Calculations on thorium gold silicide (ThAu2Si2) (space group I4/mmm, no. 139) with DFT (LDA) yield an electronic density of states near the Fermi level (within about 0.2 eV) of 0.320 states/eV per atom. Calculations on the (10-10) surface of Sc4RhInGa2 (space group R-3m) (6.8 Å film) with DFT-PBEsol yield an electronic density of states near the Fermi level (within about 0.2 eV) of 0.767 states/eV per atom. With DFT-PBEsol, we obtain for the (10-11) surface of Ta5Nb2Co6 (space group R-3m) (4.2 Å film) an electronic density of states near the Fermi level (within about 0.2 eV) of 1.298 states/eV per atom, a near-E_F spin polarization of -3.83 % and a maximum local spin moment of 0.619 μ_B. With DFT-HSE06, we obtain for LaPtGa2 (space group Cmcm) an electronic density of states near the Fermi level (within about 0.2 eV) of 0.498 states/eV per atom. Calculations on a (110) slab of intermetallic Ca2LaCu (space group P4mm, no. 99) (slab thickness = 5.1 Å) with DFT-r2SCAN yield an electronic density of states near the Fermi level (within about 0.2 eV) of 0.883 states/eV per atom. Calculations on a (110) slab of intermetallic Ru2Al3 (space group I4/mmm, no. 139) (slab thickness = 4.3 Å) with DFT-PBEsol yield an electronic density of states near the Fermi level (within about 0.2 eV) of 1.041 states/eV per atom. Calculations on a thin (100)-oriented layer of intermetallic Hf2Co2In (approximately 7 Å thick, indexed in the ordered unit cell, with Ir on the outermost Co sites) with DFT-PBEsol yield an electronic density of states near the Fermi level (within about 0.2 eV) of 0.760 states/eV per atom. With SCAN+rVV10, we obtain for a (110) slab of intermetallic AuInSn (space group F-43m, no. 216) (slab thickness = 7.0 Å) an electronic density of states near the Fermi level (within about 0.2 eV) of 0.588 states/eV per atom. Calculations on a (110) slab of fluorite-type PtSn2 (slab thickness = 9.1 Å) with r2SCAN+SOC yield an electronic density of states near the Fermi level (within about 0.2 eV) of 0.316 states/eV per atom. Calculations on a (010) slab of intermetallic Zr2Pt2Ga (space group C2/c, no. 15) (slab thickness = 8.4 Å) with HSE12 yield an electronic density of states near the Fermi level (within about 0.2 eV) of 0.528 states/eV per atom. Calculations on iron nickel telluride (FeNiTe) (space group P-3m1, no. 164) with HSE06+D3(BJ) yield an electronic density of states near the Fermi level (within about 0.2 eV) of 0.323 states/eV per atom, a near-E_F spin polarization of -21.77 % and a maximum local spin moment of 3.192 μ_B. With HSE06+D3(BJ), we obtain for an atomically thin sheet of niobium titanium selenide (Nb2TiSe6) (space group C2/m, no. 12) (1 monolayer) an electronic density of states near the Fermi level (within about 0.2 eV) of 0.476 states/eV per atom. With DFT (LDA), we obtain for a sheet of ScIn2Se4 (space group R-3m) (1 layer) an electronic density of states near the Fermi level (within about 0.2 eV) of 0.526 states/eV per atom. Calculations on a (100) slab of Y2Sc2Ge2N (space group I4/mmm, no. 139) (slab thickness = 10.6 Å) with SOGGA yield an electronic density of states near the Fermi level (within about 0.2 eV) of 0.637 states/eV per atom. Calculations on a (11-20) slab of titanium gallium nitride (Ti6GaN) (space group R-3, no. 148) (slab thickness = 3.8 Å) with DFT-HSE06 yield an electronic density of states near the Fermi level (within about 0.2 eV) of 0.695 states/eV per atom. With DFT-PBEsol, we obtain for the (010) surface of Sr2Ga2Al (space group C2/m) (9.2 Å film) an electronic density of states near the Fermi level (within about 0.2 eV) of 0.705 states/eV per atom. With DFT-PBEsol, we obtain for intermetallic Mg2Ag2In (space group P4/mbm, no. 127) (remark: doubtful) an electronic density of states near the Fermi level (within about 0.2 eV) of 0.233 states/eV per atom. Calculations on a (10-10) slab of hafnium tin germanide (Hf6Sn2Ge) (space group P-62m, no. 189) (slab thickness = 6.5 Å) with SG4 yield an electronic density of states near the Fermi level (within about 0.2 eV) of 1.330 states/eV per atom. Calculations on the (0001) surface of Mg2PtSn (space group P63/mmc) (8.4 Å film) with DFT-HSE06 (remark: doubtful) yield an electronic density of states near the Fermi level (within about 0.2 eV) of 0.299 states/eV per atom. With DFT-HSE06, we obtain for a (101) slab of intermetallic Nb3Pd2 (space group I4/mmm, no. 139) (slab thickness = 5.5 Å) an electronic density of states near the Fermi level (within about 0.2 eV) of 0.654 states/eV per atom. Calculations on a (001) slab of tantalum niobium germanide (TaNbGe) (space group Pnma, no. 62) (slab thickness = 8.4 Å) with DFT-r2SCAN yield an electronic density of states near the Fermi level (within about 0.2 eV) of 0.533 states/eV per atom. With MS0, we obtain for the (100) surface of Ni2MnGa (space group I4/mmm) (7.5 Å film) an electronic density of states near the Fermi level (within about 0.2 eV) of 0.554 states/eV per atom, a near-E_F spin polarization of -31.40 % and a maximum local spin moment of 4.129 μ_B. With DFT-r2SCAN, we obtain for a (100) slab of intermetallic Ti2Ru (space group I4/mmm, no. 139) (slab thickness = 7.6 Å) an electronic density of states near the Fermi level (within about 0.2 eV) of 0.857 states/eV per atom. With rVV10, we obtain for an atomically thin sheet of vanadium sulfide (V3S2) (space group I4/mmm, no. 139) (3 ML) an electronic density of states near the Fermi level (within about 0.2 eV) of 0.661 states/eV per atom. With OFR2, we obtain for calcium indium arsenide (CaInAs) (space group P4/nmm, no. 129) an electronic density of states near the Fermi level (within about 0.2 eV) of 0.298 states/eV per atom. Calculations on the (100) surface of CuZn2Al (space group Pmmn) (4.3 Å film) with DFT-PBEsol yield an electronic density of states near the Fermi level (within about 0.2 eV) of 0.371 states/eV per atom. Calculations on the (100) surface of TaNbGe4 (space group C2/m) (8.5 Å film) with r2SCAN+SOC yield an electronic density of states near the Fermi level (within about 0.2 eV) of 0.400 states/eV per atom. Calculations on the (010) surface of CaMg2Cu2 (space group C2/m) (8.1 Å film) with MS-B86bl yield an electronic density of states near the Fermi level (within about 0.2 eV) of 0.496 states/eV per atom. Calculations on a (0001) slab of intermetallic Mg2In3 (space group R-3m, no. 166) (slab thickness = 12.2 Å) with DFT (LDA) yield an electronic density of states near the Fermi level (within about 0.2 eV) of 0.547 states/eV per atom. Calculations on a (010) slab of yttrium zirconium antimonide (Y5ZrSb6) (space group C2/m, no. 12) (slab thickness = 12.8 Å) with HSEsol yield an electronic density of states near the Fermi level (within about 0.2 eV) of 0.247 states/eV per atom. With DFT-HSE06, we obtain for a (10-10) slab of zirconium nickel germanide (ZrNiGe) (space group P6_3mc, no. 186) (slab thickness = 7.1 Å) an electronic density of states near the Fermi level (within about 0.2 eV) of 0.385 states/eV per atom. Calculations on intermetallic BaPt2In (space group P6_3/mmc, no. 194) with optPBE-vdW (remark: doubtful) yield an electronic density of states near the Fermi level (within about 0.2 eV) of 0.408 states/eV per atom.